Calculated properties

compound; space group; case; theory; remark; result
NH2-terminated α-cristobalite SiO2(101) (4.9 NH2/nm²); -; gain peak (mostly the bend of NH bonded to Hf and Si) in the infrared difference spectrum (after less before, reacting groups only, field normal to the surface, 20 cm-1 line width) of the step N-H* + HfCl4 → N-HfCl3* + HCl, computational cell 1.6 nm² in area; r2SCAN+rVV10; "such values missed their lab check in r2SCAN+rVV10; one of several forms of this termination; the product may have lower forms"; harm. freq. 1121 cm-1
h-BN; No. 194; Zr at the B position; DD-RSH-CAM; "less sure for a partly filled d or f shell; this method missed its lab check"; "(+/0) defect level above the top of the valence band 4.41 eV; (+/0) defect level below the bottom of the conduction band 2.32 eV; (0/-) defect level above the top of the valence band 5.30 eV; (0/-) defect level below the bottom of the conduction band 1.43 eV; (-/2-) defect level above the top of the valence band 6.40 eV; (-/2-) defect level below the bottom of the conduction band 0.33 eV"
ferroelectric orthorhombic ZrO2; -; S at the O position, Wyckoff 4a site, coordinated by 3 Zr and 1 O, mean neighbour distance 2.23 Å; HSE06; the host's gap may be too narrow; "(4+/2+) defect level above the top of the valence band 1.52 eV; (4+/2+) defect level below the bottom of the conduction band 4.01 eV; (2+/0) defect level above the top of the valence band 2.01 eV; (2+/0) defect level below the bottom of the conduction band 3.51 eV"
amorphous In-Ga-Zn oxide (In:Ga:Zn = 2:1:3); -; "O atom (neighbours Zn at 2.03 Å (which has 4 O), Zn at 2.09 Å (4 O), In at 2.20 Å (4 O), In at 2.20 Å (6 O); 4.89 Å from the defect) at an O vacancy holding one H (charge 0; as H on metal; the missing O was bonded to 2 In and 1 Zn; nearest metals Zn at 1.8 Å, In at 2.1 Å, In at 2.3 Å, In at 3.4 Å and Zn at 3.4 Å)"; r2SCAN; "not checked against measurements; a learned potential made the glass; it may ionize in a larger cell; this form is never the stable one in HSE06"; "¹⁷O a_iso -56.7 MHz; smallest-magnitude principal value of the ¹⁷O hyperfine tensor -46.6 MHz; intermediate-magnitude ¹⁷O A-tensor principal component -46.9 MHz; ¹⁷O hyperfine principal value (largest in magnitude) -76.7 MHz"
NH2 adsorbed on β-Si3N4(0001) with 6.0 NH2 and 6.0 NH per nm²; -; intact molecule, surface coverage 0.67 nm^-2; r2SCAN+rVV10; -; "net Bader charge of the adsorbate -0.07 e; adsorption-induced vacuum level shift 0.08 eV; absolute net spin population of the adsorbate from Hirshfeld analysis 0.89 μ_B"
CuAl; C2/m; W on Al's site, the 2d Al site, cell with β = 125°; r2SCAN; not checked against measurements; "ΔE_f relative to the most stable W site (Cu-rich limit set by E_f = 0 for a native defect) 1.16 eV; ΔE_f relative to the most stable W site (Al-rich limit set by E_f = 0 for a native defect) 2.06 eV; formation energy above that of the most favorable W site, for chemical potentials at the middle of their allowed range 1.61 eV"
Si; No. 227; interstitial potassium atom at a 30° Shockley partial dislocation, Burgers vector 1/6⟨112⟩, line along ⟨110⟩, glide plane (111), core structure: glide set, with its core atoms paired along the line, one defect per 15.4 Å of line; r2SCAN; -; "K nearest-neighbour distance at the dislocation core (q = +1) 2.79 Å; net atomic charge of K at the dislocation core from Löwdin population analysis, charge state +1 0.83 e; distance from the dislocation core center to the most stable site, q = +1 0.2 Å; excess Voronoi volume of its most stable site in the clean dislocation core, for charge state +1 3.2 %"
gaseous SnMe2(OH)2; -; name: dihydroxodimethyltin; binary-encounter-Bethe (BEB) theory on Hartree-Fock orbitals with an ωB97M-V threshold; not checked against measurements; "total EI cross section (12 eV) 0.228 Å²; total EI cross section (15 eV) 1.06 Å²; total EI cross section (20 eV) 3.79 Å²; total EI cross section (30 eV) 7.96 Å²; total EI cross section (50 eV) 11.6 Å²; total EI cross section (70 eV) 12.5 Å²"